Formula	Space group	Case	Method	Remark	DOS within ~0.4 eV of E_F [states/eV per atom]
trigonal MoHfSi2C4	No. 156	V_C^{×} defect (next to 1 Mo and 3 Si), simulation box of 32 atoms	LAK	doubtful	0.171
orthorhombic TaSi2C2Sn	No. 44	N_C defect (next to 4 Si), 25% N substitution	revPBE	-	0.201